{"compound": "F on IrSi(011) (b < a < c), Si-terminated and precovered with 5.1 Cl adatoms/nm²", "system": "A = 1.57 nm²", "method": "rev-vdW-DF2", "shortest F-Si distance (adsorbate F, surface Si) [Å]": 1.61}